Computed values

Q: What does LAK on r2SCAN geometries give for an H atom (neighbours Ga at 1.64 Å (which has 3 O), In at 2.11 Å (5 O); nearest O at 2.73 and 2.76 Å) at an O vacancy holding two H (charge 0; as two H on metals; the missing O was bonded to 3 In and 1 Ga; nearest metals Ga at 1.9 Å, In at 2.3 Å, In at 2.4 Å, In at 2.8 Å and In at 3.6 Å) in low-density a-InGaZnO₄ model with ρ = 5.53 g·cm⁻³ (remark: such values missed their lab check, which had only other elements; a learned potential made the glass; includes a lasting rearrangement of the glass)?
A: The quadrupole coupling C_Q of ²H is 0.065 MHz and the field-gradient asymmetry η is 0.32.